NH3-facilitated reaction of water with SiH2(SiH3)-SiH3 (a silicon cluster model) that breaks the Si–Si bond in aqueous solution, 3 added explicit waters, c(etchant) = 1 mol/L, along the associative path by ωB97M-V/SMD//B3LYP-D4 (remark: this method missed its lab check) -> electronic energy of the exit-channel complex relative to the separated-reactant asymptote -87.1 kJ mol⁻¹
combined attack of H3PO4(aq) and H3O⁺(aq) that cleaves the Si–N bond in silicon nitride modeled as the cluster Si(NH2)3-N(SiH3)2, associative route in 1 M pre-associated etchant with 3 extra explicit solvent waters by ωB97M-V/SMD//B3LYP-D4 (remark: this method missed its lab check) -> electronic energy of the exit-channel complex relative to the separated-reactant asymptote -200.6 kJ mol⁻¹
OH⁻-induced Si–Si cleavage of Si(SiH3)F2-SiH3 in water (cluster model for Si), 3 added explicit waters, c(etchant) = 1 mol/L, along the associative path by ωB97M-V/SMD//B3LYP-D4 (remark: this method missed its lab check) -> electronic energy of the exit-channel complex relative to the separated-reactant asymptote -240.9 kJ mol⁻¹
the aqueous cleavage of the In-Sb bond of InCl2(H2O)-SbH2 (a cluster model of InSb) by HBr, 3 further explicit waters, etchant at 1 mol/L, its parts already together, a path on which the metal first binds the new group by ωB97M-V/SMD//B3LYP-D4 (remark: this method missed its lab check; includes the metal's uptake of water; the metal may hold too few waters) -> electronic energy of the exit-channel complex relative to the separated-reactant asymptote -47.5 kJ mol⁻¹